Simulation summary

Task: estimate the r2SCAN+rVV10 result for ethanol (C2H6O) [Pc, No. 7].
Answer: bulk over shear modulus 2.03, longitudinal sound speed 4.00 km/s, transverse sound speed 2.18 km/s, mean sound speed 2.43 km/s, Debye temperature 368 K and minimum lattice thermal conductivity 1.2 W/(m K)

Q: What does r2SCAN+U+rVV10 give for C4H8MnN2O6 [C2/c, No. 15]?
A: The bulk over shear modulus is 2.34, the longitudinal sound speed is 4.31 km/s, the transverse sound speed is 2.25 km/s, the mean sound speed is 2.51 km/s, the Debye temperature is 351 K and the minimum lattice thermal conductivity is 1.1 W/(m K).

Q: What does r²SCAN give for Pb3Mg3(TeO6)(PO4)2 [P321]?
A: The bulk over shear modulus is 2.79, the longitudinal sound speed is 4.46 km/s, the transverse sound speed is 2.20 km/s, the mean sound speed is 2.46 km/s, the Debye temperature is 305 K and the minimum lattice thermal conductivity is 0.85 W/(m K).

Task: estimate the r²SCAN result for NiCr5S8 [P-1, No. 2] (remark: metallic, and in good metals electrons carry most of the heat).
Answer: bulk over shear modulus 1.63, longitudinal sound speed 6.11 km/s, transverse sound speed 3.54 km/s, mean sound speed 3.93 km/s, Debye temperature 458 K and minimum lattice thermal conductivity 1.1 W/(m K)

Task: estimate the r²SCAN result for Mg2AuGa [P21/m] (remark: metallic, and in good metals electrons carry most of the heat).
Answer: bulk over shear modulus 2.24, longitudinal sound speed 3.88 km/s, transverse sound speed 2.05 km/s, mean sound speed 2.30 km/s, Debye temperature 258 K and minimum lattice thermal conductivity 0.63 W/(m K)

Q: What does r²SCAN give for Bi4Ta2O11 [P-1]?
A: The bulk over shear modulus is 1.81, the longitudinal sound speed is 4.06 km/s, the transverse sound speed is 2.29 km/s, the mean sound speed is 2.55 km/s, the Debye temperature is 311 K and the minimum lattice thermal conductivity is 0.81 W/(m K).

Q: What does r²SCAN give for BaSnGe3O9 [P-6c2, No. 188]?
A: The bulk over shear modulus is 2.45, the longitudinal sound speed is 5.76 km/s, the transverse sound speed is 2.96 km/s, the mean sound speed is 3.32 km/s, the Debye temperature is 398 K and the minimum lattice thermal conductivity is 1.1 W/(m K).

Task: estimate the r²SCAN result for Sc2(CN2)3 [R-3c, No. 167].
Answer: bulk over shear modulus 2.78, longitudinal sound speed 7.45 km/s, transverse sound speed 3.67 km/s, mean sound speed 4.12 km/s, Debye temperature 515 K and minimum lattice thermal conductivity 1.5 W/(m K)